DFT results

Task: estimate the HSE06 on r²SCAN+rVV10 geometries result for polar orthorhombic (Pca21) ZrO2 with La on 6.25% of the cation sites and compensating vacancies on 1.56% of the O sites ((001) film at 0% biaxial strain, one quasi-random Zr30La2O63 cell, uniform polarization reversal with oxygen crossing the cation planes, through Pbcm) (remark: not checked against measurements).
Answer: polarisation switching barrier 155.7 meV per formula unit

Task: estimate the PBEsol result for wurtzite AlN with Be on 8.33% of the cation sites and Sn on 8.33% of the cation sites (stress-free, one quasi-random Al40Be4Sn4N48 cell, uniform polarization reversal through the layered hexagonal structure) (remark: not checked against measurements).
Answer: polarisation switching barrier 224.9 meV per formula unit, energy offset of the reversed-polarization state from the starting state, without dopant migration 1.4 meV per formula unit and ferroelectric polarization Ps along c, half of the total reversal 2P_s 132.5 μC/cm²

Q: What does PBEsol give for wurtzite GaN co-doped with Ca (16.7% of cation sites) and Sn (16.7% of cation sites) (zero pressure, single Ga32Ca8Sn8N48 SQS realization, uniform (no nucleation or domain walls) switching through the layered hexagonal structure) (remark: not checked against measurements)?
A: The polarisation switching barrier is 295.5 meV per formula unit, the energy offset of the reversed-polarization state from the starting state, without dopant migration is -1.4 meV per formula unit and the ferroelectric polarization Ps along c, half of the total reversal 2P_s is 119.5 μC/cm².

Q: What does HSE06 on r²SCAN+rVV10 geometries give for HfO2 (polar orthorhombic, No. 29) doped with Al and Nb on 6.25% and 6.25% of the cation sites respectively ((001) film, equibiaxial strain 0%, one SQS realization (Hf28Al2Nb2O64), lowest unconstrained path found for polarization switching in 32 f.u.) (remark: not checked against measurements)?
A: The polarisation switching barrier is 35.6 meV per formula unit.

Q: What does r2SCAN give for polar orthorhombic (Pca21) ZrO2 with Be on 3.12% of the cation sites and compensating vacancies on 1.56% of the O sites ((001) film at -2% biaxial strain, one quasi-random Zr31BeO63 cell, uniform polarization reversal through the tetragonal structure) (remark: not checked against measurements)?
A: The polarisation switching barrier is 21.6 meV per formula unit, the energy offset of the reversed-polarization state from the starting state, without dopant migration is 4.9 meV per formula unit and the ferroelectric polarization Ps along c, half of the total reversal 2P_s is 52.9 μC/cm².

Task: estimate the LDA result for wurtzite AlN co-doped with B (4.17% of cation sites) and Gd (4.17% of cation sites) (zero pressure, single Al44B2Gd2N48 SQS realization, uniform (no nucleation or domain walls) switching through the layered hexagonal structure) (remark: not checked against measurements).
Answer: polarisation switching barrier 237.3 meV per formula unit and energy offset of the reversed-polarization state from the starting state, without dopant migration -4.0 meV per formula unit

Q: What does PBEsol give for polar o-Hf0.25Zr0.75O2 with 3.12% of the cations replaced by Ge (stress-free, single Zr24Hf7GeO64 special quasirandom structure, collective polarization reversal through the Pbcm intermediate with oxygen crossing the cation planes) (remark: not checked against measurements)?
A: The polarisation switching barrier is 144.9 meV per formula unit, the energy offset of the reversed-polarization state from the starting state, without dopant migration is -0.2 meV per formula unit and the ferroelectric polarization Ps along c, half of the total reversal 2P_s is 71.0 μC/cm².

Q: What does r2SCAN give for polar orthorhombic ZrO2 (space group Pca2₁) ((101)-oriented film under -1% epitaxial (biaxial) strain, coherent switching by the shift-across (SA) path through Pbcm) (remark: not checked against measurements)?
A: The polarisation switching barrier is 134.9 meV per formula unit and the ferroelectric polarization Ps along c, half of the total reversal 2P_s is 66.5 μC/cm².

Task: estimate the r2SCAN result for wurtzite Zn0.67Mg0.33O with Ce on 4.17% of the cation sites and compensating vacancies on 4.17% of the cation sites (stress-free, one quasi-random Zn28Mg16Ce2O48 cell, uniform polarization reversal through the layered hexagonal structure) (remark: not checked against measurements).
Answer: polarisation switching barrier 41.0 meV per formula unit, energy offset of the reversed-polarization state from the starting state, without dopant migration -7.2 meV per formula unit and ferroelectric polarization Ps along c, half of the total reversal 2P_s 70.5 μC/cm²

Q: What does r²SCAN+rVV10 give for w-Al0.75Sc0.25N with 6.25% Si and 2.08% compensating vacancies on the cation sublattice ((0001) film, equibiaxial strain -3%, one SQS realization (Al32Sc12Si3N48), lowest unconstrained path found for polarization switching in 48 f.u.) (remark: not checked against measurements)?
A: The polarisation switching barrier is 66.8 meV per formula unit.

Task: estimate the r2SCAN result for wurtzite AlN co-doped with Sr (12.5% of cation sites) and Ge (12.5% of cation sites) (σ = 0, Al36Sr6Ge6N48 SQS (one configuration), lowest path found for P reversal of 48 f.u., no constraint on the path) (remark: not checked against measurements).
Answer: polarisation switching barrier 63.4 meV per formula unit

Task: estimate the HSE06 on r²SCAN+rVV10 geometries result for polar orthorhombic (Pca21) HfO2 with uncompensated vacancies on 3.12% of the O sites ((111) film at 0% biaxial strain, Hf32O62 cell, uniform polarization reversal through the tetragonal structure) (remark: not checked against measurements).
Answer: polarisation switching barrier 76.0 meV per formula unit